a freestanding ZrO₂ membrane with (001) faces and 6 cation layers, derived from the monoclinic P21/c polymorph (unpassivated slab, 2×1 in-plane supercell, 1 La in place of Zr and 1 H interstitial per 54 Å², dopants mid-slab) was studied in LDA on r²SCAN+rVV10 geometries (remark: not checked against measurements), where its doping reaction energy (reactants: H₂O and hexagonal La₂O₃, by-product: monoclinic ZrO₂) equals -0.174 eV per La and its magnitude of the dopant-induced change in the vacuum potential step across the slab equals 0.15 eV.